DFT results

Compound & Case & Functional & Shortest distance from the molecule's C to the surface's Mo [Å] & Shortest distance from the molecule's O to the surface's Mo [Å] & Elongation of the molecule's most stretched C-O bond on adsorption [%] & Net Bader charge of the adsorbed molecule [e] \\
\hline
bare Mo(110) slab & HCOOH adsorbed, A = 1.12 nm² per cell & r2SCAN+rVV10 & 2.20 & 2.13 & 18 & -1.03 \\